Simulation summary

crystal; system; functional; remark; C_Q (e²qQ/h) of ¹⁷O [MHz]; EFG asymmetry parameter η
amorphous InGaZnO4 generated with a cooling rate of 3 K/ps; "O atom (bonded to 1 In and 2 Ga; 3.63 Å from the defect) at an O vacancy holding one H (charge -1; as H on metal; the missing O was bonded to 2 Ga and 1 Zn; nearest metals Zn at 1.4 Å, Ga at 1.4 Å, Ga at 2.0 Å, Zn at 3.4 Å and Zn at 3.7 Å)"; r²SCAN; "such values missed their lab check; a learned potential made the glass; it may ionize in a larger cell; metals trap two of the electrons, and in HSE06 such forms are almost never as stable as charge +1"; 5.25; 0.45